DFT results

At the r2SCAN+U level, scheelite-type PbWO4 shows a calculated smallest direct gap of 3.84 eV. Experimentally, PbWO4 (I41/a) has a band gap of 3.9 eV (scheelite).
At the r2SCAN+rVV10 level, In4AsP3 in P63mc shows a mass density of 4.98 g/cm³, a formation energy ΔEcp relative to the most competing phases of 8 meV per atom and an E_coh per atom of 3.38 eV per atom.
At the DFT-PBEsol level, Cu3 Ir2 in R-3m, No. 166 shows a net magnetization of 0.00 μB/atom.
According to r2SCAN, from the optical spectrum, N1 Rh1 V3 in Pm-3m, No. 221 has a plasma frequency of the Drude term of 3.88 eV.
At the r2SCAN+rVV10 level, Ag7TlSe in P4/nmm shows a volume of 19.5 Å³/atom.
According to AMSET without the carriers' screening of phonons (r2SCAN's bands fitted to HSE06's, with spin-orbit coupling), Cu3 Lu3 Sb4 in I-43d, No. 220 (temperature: 600, bands: hse06, carriers: holes, doping: 19) has a p-type Seebeck coefficient S (10¹⁹ cm⁻³, 600 K, AMSET) of 440 μV K⁻¹, an AMSET power factor S²σ at optimal hole doping at 600 K of 62.8 μW/(cm K²), a doping-optimised p-type AMSET power factor along the most favourable axis at 600 K of 62.8 μW/(cm K²), a best-to-worst-axis S²σ ratio at 600 K from AMSET, at the hole concentration that maximises the best-axis S²σ of 1.0 and a dimensionless figure of merit at 600 K, optimized over hole concentration, for an assumed phonon thermal conductivity of 1.52.
According to r2SCAN+rVV10, ZrNiSn half-Heusler has a calculated energy band gap of 0.62 eV. Experiment gives it a band gap of 0.66 eV (half-Heusler, single crystal, ARPES).
At the DFT-r2SCAN level, the (10-11) surface of V4CAs3 in P63/mmc shows a surface energy of 1.92 J m-2.